formula & space group & system & functional & result \\
\hline
Hf1 O4 Si1 & Imm2 & - & HSEsol & calculated smallest direct gap 6.433 eV \\
S1 Te2 Zn3 & I$\bar{4}$m2 & - & MACE-MPA-0 (machine-learned potential) & shear modulus (Hill average) 21.13 GPa; Young's modulus (Hill average) 55.28 GPa; elastic constant C11 82.54 GPa; elastic constant C12 21.24 GPa; elastic constant C13 39.77 GPa; elastic constant C33 65.27 GPa \\
Ge3 Ni3 Pt1 Si1 & Pm & uniaxial strain ε = -2.4% along [001] & SevenNet-0 (machine-learned potential) & energy relative to the unstrained cell 1.666 meV/atom; uniaxial stress, positive in tension -1.582 GPa \\
Al2 B1 Ga3 N6 & Cm & - & PET-OMAD-S (machine-learned potential) & formation energy -0.86 eV per atom \\
Au2GaAlS4 & I-4 & - & MACE-MPA-0 (machine-learned potential) & formation energy -0.48 eV per atom \\
Sc2 Sn1 Te4 & - & two-dimensional (2D) nanosheet & SevenNet-0 (machine-learned potential) & mean in-plane Young's modulus of the sheet 50.77 N/m \\
Cd3NiCr8O16 & Cm & - & PBE+U & volume 11.7 Å³ per atom \\
LiMg & P4/mmm & - & r²SCAN & longitudinal speed of sound in a polycrystal 6.254 km/s; transverse speed of sound in a polycrystal 3.728 km/s; elastic Debye temperature 450.0 K \\